DFT results

α-cristobalite SiO$_{2}$(101) surface with 4.9 single silanol groups per nm², band of the Si-O stretch of OH bonded to Hf and Si (one mode per cell) at the reacting site after the step O-HfI3* + H2S → O-HfI2(SH)* + HI (earlier: HfI4 binds at O-H and loses I as HI), 1.6 nm² per periodic cell | r2SCAN+rVV10 (remark: not checked against measurements; the product may have lower forms) | IR intensity per cell with the field normal to the surface: 59 km/mol